DFT results

## antiperovskite SnSr3O (Pm-3m, cubic), -0.8% uniaxial strain parallel to [001]
MACE-MPA-0+D3(BJ) (machine-learned potential) results
ΔE vs. the undeformed cell: 0.460 meV per atom
uniaxial stress (+ tensile, − compressive): -0.700 GPa

## MgHg3S2Se2 (R3m), on the lattice of MgCd3S2Se2
CAM-B3LYP+SOC results
calculated direct gap Eg,dir: 2.667 eV